crystal  space group  case  method  result
FeAl  -  (110) film, about 8 Å thick  PBE  work function 4.58 eV
(111)-oriented cubic AgCo3 surface  Pm-3m  8.5 Å film  PBE  surface energy 1.34 J/m2
LaB6  Pm-3m  (111) surface, 9.5 Å film  LDA  density of states within about 0.2 eV of the Fermi level 0.086 states/eV per atom
Sr2AuC  -  slab model of the (001) surface, about 10 Å thick, with Al for the outermost Au  PBEsol  work function 2.39 eV